First-principles data

## Fe4PdPtB4 (space group #83)
WC results
remark: doubtful: it includes the strain energy of another functional's geometry
excess enthalpy over a mechanical mixture of P4/mbm Fe2PdB2 and P4/mbm Fe2PtB2: 1.102 meV atom⁻¹